DFT results

Hf$_{2}$Au$_{8}$Zn intermetallic in Immm, #71, (001) facet, film thickness 12.7 Å | HSE06 (remark: doubtful) | DOS within ~0.2 eV of E$_{F}$ 0.320 states/eV per atom
PtCoRh$_{4}$Al$_{6}$ intermetallic in Amm2, #38 | PET-OMat-S (machine-learned potential) | G$_{H}$ 70.04 GPa | E$_{VRH}$ 186.5 GPa | highest zone-center phonon frequency of the computed cell 377.5 1/cm | energy relative to the composition-weighted average of PtCo$_{5}$Al$_{6}$ and PtRh$_{5}$Al$_{6}$ in their Cmmm forms 7.536 meV/atom | Poisson's ratio from the Hill-averaged bulk and shear moduli 0.331 | longitudinal sound velocity v$_{l}$ (polycrystalline) 5.706 km s⁻¹
Ni$_{3}$Ag$_{5}$ intermetallic in Cmmm, #65 | LDA | magnetic moment 0.06 μB/atom
ordered Rb$_{0.5}$Na$_{2.5}$As in Immm, #71 | MACE-MPA-0 (machine-learned potential) | bulk modulus B$_{0}$ 17 GPa
hafnium indium telluride (Hf$_{2}$InTe$_{4}$) in P2/m, #10 | HSE06 | DOS within ~0.4 eV of E$_{F}$ 0.343 states/eV per atom
SrAg$_{2}$Al$_{2}$ intermetallic in I4/mmm, #139, (100) facet, film thickness 4.3 Å | PBEsol | WF 3.41 eV
WRu3Si2 in P4/mmm, Ge substituting for Si, 12.5% Ge | r2SCAN | DOS within ~0.4 eV of E$_{F}$ 0.403 states/eV per atom
YHo2Cs3Se6 in C2/m | r2SCAN (remark: not the ground state; doubtful: it includes the strain energy of another functional's geometry) | heat of formation -2.04 eV/atom
titanium aluminum antimonide (Ti$_{4}$AlSb) in C2/m, #12 | r2SCAN | heat of formation -0.39 eV/atom
Cs2Cu3HfF12 in R-3m, neutral F interstitial, 36-atom cell, from the pure elements | r²SCAN+D3(BJ) (remark: not the ground state; doubtful: it includes the strain energy of another functional's geometry) | defect formation enthalpy ΔH$_{f}$ -1.14 eV
Ca2PtAl3 in R-3m, neutral Ca-on-Al antisite, 24-atom cell | rev-vdW-DF2 | DOS within ~0.4 eV of E$_{F}$ 0.479 states/eV per atom
magnesium cadmium zinc sulfide (Mg$_{2}$Cd$_{3}$ZnS$_{6}$) in P3m1, #156, Cu at the Cd position (site 1 of 3), site fraction 1/12 | HSE06 (remark: doubtful) | cell spin magnetic moment 1 μB
HfSnS3Se in Imm2 | HSE06 | average volume per atom 24.5 Å^3/atom
Ag$_{2}$MgTeSe$_{4}$ in Imma, #74, (110) facet, film thickness 8.3 Å | BLYP | DOS within ~0.2 eV of E$_{F}$ 0.327 states/eV per atom
MgAg2SnTe4 in I-4, Pb substituting for Ag (site 2 of 2), 1 in 8 | r2SCAN | lattice constant a 6.636 Å | cell length c 12.64 Å | mean distance between the dopant and its 4 nearest neighbours 3.121 Å | relative change in volume per atom 3.211 %
YAuAgAl intermetallic in F$\bar{4}$3m, #216, (110) facet, film thickness 4.8 Å | optB88-vdW | WF 2.98 eV